Calculated properties

Within DFT-HSE06, a Si dopant on an Al site (SiAl) in corundum (aluminium oxide) (remark: some electrons of Si_Al(-2) may be the host's own) is found to have a net spin moment (charge -2) of 1 μB.
The Y–Al complex (YHf–AlHf) in hafnium dioxide (Pca21) was studied in DFT-HSE06, where its net spin moment (charge 0) equals 0 μB and its net spin moment (charge -2) equals 0 μB.